Cu3S4Sb (P-43m) | PBEsol | Poisson's ratio from the Hill-averaged bulk and shear moduli: 0.363 | aggregate compressional wave velocity V_P: 4.883 km/s | polycrystalline transverse sound velocity: 2.266 km/s | Debye temperature from elastic constants: 284.9 K
AuMn2Zn (I-4m2) | PBEsol+DMFT (remark: not the ground state) | computed electronic band gap: 0.00 eV